DFT results

We ran r²SCAN on tetragonal HfTiRuRh in P4mm, tetragonal and found that its ε_2^inter(3 eV) is 20 and its ε_2^inter(5 eV) is 14.
We ran r²SCAN on cubic AgAuTe in F-43m, cubic and found that its ε_2^inter(3 eV) is 14 and its ε_2^inter(5 eV) is 11.
We ran r²SCAN on trigonal Ti8Ga2C3N3 in P-3m1, trigonal and found that its ε_2^inter(3 eV) is 13 and its ε_2^inter(5 eV) is 11.
We ran r²SCAN on tetragonal Ba2CaAu3Sn4 in P-4m2, tetragonal and found that its ε_2^inter(0.5 eV) is 76, its ε_2^inter(0.75 eV) is 32, its ε_2^inter(1 eV) is 20, its ε_2^inter(1.25 eV) is 16, its ε_2^inter(1.5 eV) is 19 and its ε_2^inter(2 eV) is 16.
When tetragonal FeCoNi6 in P4/mmm, tetragonal is calculated with r²SCAN, the ε_2^inter(3 eV) is 13 and the ε_2^inter(5 eV) is 4.4.
We ran r²SCAN+rVV10 on trigonal Sn2Sb2Te5 in P-3m1, trigonal and found that its ε_2^inter(0.5 eV) is 37, its ε_2^inter(0.75 eV) is 42, its ε_2^inter(1 eV) is 41, its ε_2^inter(1.25 eV) is 48, its ε_2^inter(1.5 eV) is 51 and its ε_2^inter(2 eV) is 36.
We ran r²SCAN on tetragonal Sc5Ni2PtIn2 in P4/mbm, tetragonal and found that its ε_2^inter(0.5 eV) is 71, its ε_2^inter(0.75 eV) is 49, its ε_2^inter(1 eV) is 43, its ε_2^inter(1.25 eV) is 31, its ε_2^inter(1.5 eV) is 21 and its ε_2^inter(2 eV) is 16.
We ran r²SCAN+rVV10 on monoclinic Ba2InSbAs in P2_1/m, monoclinic and found that its ε_2^inter(3 eV) is 11 and its ε_2^inter(5 eV) is 6.9.
When monoclinic LiPdAu2O4 in C2/m, monoclinic is calculated with r²SCAN, the ε_2^inter(3 eV) is 6.8 and the ε_2^inter(5 eV) is 8.7.
We ran r²SCAN on La6Ru2IrAu in R3 and found that its ε_2^inter(0.5 eV) is 54, its ε_2^inter(0.75 eV) is 34, its ε_2^inter(1 eV) is 33, its ε_2^inter(1.25 eV) is 30, its ε_2^inter(1.5 eV) is 25 and its ε_2^inter(2 eV) is 20.
When orthorhombic TiNiRuRh in Pmmm, orthorhombic is calculated with r²SCAN, the ε_2^inter(0.5 eV) is 55, the ε_2^inter(0.75 eV) is 49, the ε_2^inter(1 eV) is 46, the ε_2^inter(1.25 eV) is 48, the ε_2^inter(1.5 eV) is 41 and the ε_2^inter(2 eV) is 44.
We ran r²SCAN on tetragonal LuFe2B2 in I4/mmm, tetragonal and found that its ε_2^inter(3 eV) is 15 and its ε_2^inter(5 eV) is 6.7.
We ran r²SCAN on orthorhombic Pd8AuGe2 in Immm, orthorhombic and found that its ε_2^inter(0.5 eV) is 88, its ε_2^inter(0.75 eV) is 51, its ε_2^inter(1 eV) is 43, its ε_2^inter(1.25 eV) is 32, its ε_2^inter(1.5 eV) is 29 and its ε_2^inter(2 eV) is 18.
We ran r²SCAN on La2MgPd3Ge4 in P-4m2 and found that its ε_2^inter(0.5 eV) is 52, its ε_2^inter(0.75 eV) is 32, its ε_2^inter(1 eV) is 22, its ε_2^inter(1.25 eV) is 18, its ε_2^inter(1.5 eV) is 15 and its ε_2^inter(2 eV) is 13.
When orthorhombic Pd4AuGa in Cmmm, orthorhombic is calculated with r²SCAN, the ε_2^inter(0.5 eV) is 76, the ε_2^inter(0.75 eV) is 64, the ε_2^inter(1 eV) is 39, the ε_2^inter(1.25 eV) is 30, the ε_2^inter(1.5 eV) is 25 and the ε_2^inter(2 eV) is 14.
When monoclinic Cu3Au2Si in Cm, monoclinic is calculated with r²SCAN, the ε_2^inter(0.5 eV) is 52, the ε_2^inter(0.75 eV) is 51, the ε_2^inter(1 eV) is 39, the ε_2^inter(1.25 eV) is 28, the ε_2^inter(1.5 eV) is 24 and the ε_2^inter(2 eV) is 15.
We ran r²SCAN on rhombohedral MnCo2NiGa4 in R-3m, rhombohedral and found that its ε_2^inter(3 eV) is 12 and its ε_2^inter(5 eV) is 9.6.
We ran r²SCAN on BaIrSi in Cmce and found that its ε_2^inter(0.5 eV) is 37, its ε_2^inter(0.75 eV) is 31, its ε_2^inter(1 eV) is 20, its ε_2^inter(1.25 eV) is 13, its ε_2^inter(1.5 eV) is 10 and its ε_2^inter(2 eV) is 8.4.
When orthorhombic TaRuRhPd in Pmmm, orthorhombic is calculated with r²SCAN, the ε_2^inter(3 eV) is 30 and the ε_2^inter(5 eV) is 10.
We ran r²SCAN on Cr5B3 in I4/mcm and found that its ε_2^inter(3 eV) is 20 and its ε_2^inter(5 eV) is 12.
When Zr6C4As in Cmcm is calculated with r²SCAN, the ε_2^inter(3 eV) is 13 and the ε_2^inter(5 eV) is 9.4.
When tetragonal SrMg2Pt4Ge4 in I-42m, tetragonal is calculated with r²SCAN, the ε_2^inter(3 eV) is 14 and the ε_2^inter(5 eV) is 7.3.
We ran r²SCAN on orthorhombic Cu2AsSeS2 in Cmc2_1, orthorhombic and found that its ε_2^inter(0.5 eV) is 13, its ε_2^inter(0.75 eV) is 10, its ε_2^inter(1 eV) is 8.5, its ε_2^inter(1.25 eV) is 6.4, its ε_2^inter(1.5 eV) is 4.5 and its ε_2^inter(2 eV) is 2.5.
When tetragonal Mg2Pt9Ga in P4/mmm, tetragonal is calculated with r²SCAN, the ε_2^inter(3 eV) is 14 and the ε_2^inter(5 eV) is 6.1.